{"formula": "Au4Ag2Li2Cd", "sg": "C2/m", "xc": "DFT (LDA)", "remark": "doubtful: it includes the strain energy of another functional's geometry", "formation enthalpy [eV/atom]": -0.29}